Q: What does DFT (PBE) give for the (11-20) surface of Zn3SSe2 [P3m1] (6.0 Å film)?
A: The E_vac − E_VBM is 5.81 eV.

Q: What does HSE06@PBE give for a nanosheet of Ge4NF4Cl [#8] (thickness 1 layer)?
A: The calculated Eg (direct) is 4.367 eV.